Calculated properties

[PBE] rutile VO2: calculated density = 4.603 g/cc, mean distance to the closest neighbouring atom = 1.925 Å, length of lattice vector a = 4.588 Å, lattice constant c = 2.843 Å, average nearest-neighbor distance at the 6-coordinate V site = 1.932 Å [expt.: density = 4.65 g/cm³ (C4 (rutile type)), a = 4.554, c = 2.85 Å (VO2 (R), rutile)]
[PBE] Zr2CaSrO6 (Pmm2, #25): calculated density = 4.619 g/cc, mean distance to the closest neighbouring atom = 2.140 Å, length of lattice vector a = 4.126 Å, unit-cell parameter b = 8.255 Å, lattice constant c = 4.286 Å, average nearest-neighbor distance at the 4-coordinate Ca site = 2.405 Å
[PBEsol] ZnPb2S2Se (P-3m1, #164): calculated density = 7.526 g/cc, mean distance to the closest neighbouring atom = 2.789 Å, length of lattice vector a = 3.984 Å, lattice constant c = 9.997 Å, average nearest-neighbor distance at the 6-coordinate Zn site = 2.626 Å
[rev-vdW-DF2] SnC (R3m, #160): calculated density = 6.241 g/cc, mean distance to the closest neighbouring atom = 2.169 Å, length of lattice vector a = 3.568 Å, lattice constant c = 18.92 Å, average nearest-neighbor distance at the 3-coordinate Sn site = 2.169 Å
[PBEsol] ZrTiAs2 (P3m1), P3m1 order with 23% unlike pairs: calculated density = 6.534 g/cc, mean distance to the closest neighbouring atom = 2.595 Å, length of lattice vector a = 3.698 Å, lattice constant c = 24.80 Å
[PBEsol] FePd3 (C2/m, #12): calculated density = 11.14 g/cc, mean distance to the closest neighbouring atom = 2.649 Å, length of lattice vector a = 8.961 Å, unit-cell parameter b = 2.722 Å, lattice constant c = 4.678 Å, angle β between the conventional lattice vectors a and c = 101.4 °
[PBEsol] In2NP (R3m, #160): calculated density = 5.681 g/cc, mean distance to the closest neighbouring atom = 2.263 Å, length of lattice vector a = 3.813 Å, lattice constant c = 19.13 Å, mean radius of the first coordination shell around the indium site = 2.248 Å
[PBEsol] ordered In0.5Ga0.5As (Cm, #8), ordered, space group Cm, 39% unlike pairs: calculated density = 5.466 g/cc, mean distance to the closest neighbouring atom = 2.513 Å, length of lattice vector a = 13.76 Å, unit-cell parameter b = 4.150 Å, lattice constant c = 11.79 Å, angle β between the conventional lattice vectors a and c = 115.2 °
[PBE] Sn3C2Ge (P3m1): calculated density = 6.171 g/cc, mean distance to the closest neighbouring atom = 2.285 Å, length of lattice vector a = 3.796 Å, lattice constant c = 9.763 Å, mean radius of the first coordination shell around the tin site = 2.271 Å
[PBEsol] HfSi (Fm-3m): calculated density = 9.175 g/cc, mean distance to the closest neighbouring atom = 2.654 Å, length of lattice vector a = 5.308 Å, shortest interatomic distance involving Hf = 2.654 Å [expt.: HfSi (FeB type, Pnma): density = 10.27 g/cm³]
[r2SCAN] SiC (Cm, #8): calculated density = 3.157 g/cc, mean distance to the closest neighbouring atom = 1.750 Å, length of lattice vector a = 10.85 Å, unit-cell parameter b = 2.835 Å, lattice constant c = 4.511 Å, angle β between the conventional lattice vectors a and c = 114.2 ° [expt.: SiC (hexagonal, P63mc): density = 3.2 g/cm³ (300 K)]
[PBEsol] Zn2Pb2S3Se (P3m1, #156): calculated density = 5.688 g/cc, mean distance to the closest neighbouring atom = 2.516 Å, length of lattice vector a = 3.971 Å, lattice constant c = 15.40 Å, average nearest-neighbor distance at the 4-coordinate Zn site = 2.396 Å
[PBE] HgMg3S2Se2 (Pmm2, #25): calculated density = 3.986 g/cc, mean distance to the closest neighbouring atom = 2.523 Å, length of lattice vector a = 4.190 Å, unit-cell parameter b = 8.367 Å, lattice constant c = 5.889 Å, average nearest-neighbor distance at the 4-coordinate Mg site = 2.532 Å
[PBEsol] In3GaN4 (P-43m), +1.2% biaxial strain in the (110) plane: calculated density = 6.685 g/cc, mean distance to the closest neighbouring atom = 2.050 Å, shortest bond length from Ga to its first coordination sphere = 1.980 Å, maximum first-shell bond length around gallium = 1.990 Å, out-of-plane strain ε⊥ for the (110) orientation = -0.876 %
[PBEsol] ZrC (R-3m, #166): calculated density = 5.212 g/cc, mean distance to the closest neighbouring atom = 1.812 Å, length of lattice vector a = 3.461 Å, lattice constant c = 19.03 Å, average nearest-neighbor distance at the 3-coordinate Zr site = 2.181 Å [expt.: ZrC (cubic, Fm-3m): density = 6.6 g/cm³ (293 K)]
[PBE] In2GaN3 (P3m1, #156): calculated density = 6.460 g/cc, mean distance to the closest neighbouring atom = 2.070 Å, length of lattice vector a = 3.459 Å, lattice constant c = 16.94 Å, average nearest-neighbor distance at the 4-coordinate In site = 2.156 Å